DFT results

Calculations on the reaction O-H* + SiH2I2 → O-SiHI2* + H2 (first ligand exchange) on OH-functionalized amorphous SiO₂ (4.1 groups/nm²) (1.45 nm² cell) with transition-state theory on HSE06-D3(BJ)//r2SCAN+rVV10 with a ωB97M-V cluster correction (remark: r2SCAN+rVV10 missed its lab check on barriers; a lower path may exist; one patch of a glass that a learned potential made) yield a log10 of the rate constant (s⁻¹) for reaction from the adsorbed state at 300 °C of -1.9 and a log10 of the rate constant (s⁻¹) for reaction from the adsorbed state at 400 °C of 0.0.